DFT results

Ga₃AlN₃P (R3m, rhombohedral), -1% biaxial strain in the (0001) plane / r2SCAN / cell volume per atom 13 Å^3/atom
Pb₃TeO₄I₂ (Amm2, orthorhombic) / r2SCAN+rVV10 / cell volume per atom 22 Å^3/atom